Computed values

Q: What does HSE06 on r2SCAN geometries give for a Zn atom (neighbours O at 1.94, 1.97, 2.03 and 2.15 Å; nearest metal Zn at 2.72 Å; 3.2 Å from the defect) at an O vacancy (charge +2; the missing O was bonded to 4 Zn; nearest metals Zn at 2.2 Å, Zn at 2.6 Å, Zn at 3.0 Å, Ga at 3.1 Å and Zn at 3.2 Å) in amorphous GaZnO_x (Ga/Zn = 1/2) (remark: such values missed their lab check; a learned potential made the glass)?
A: The QCC C_Q for Zn-67 is 18.8 MHz and the electric-field-gradient (EFG) asymmetry η is 0.48.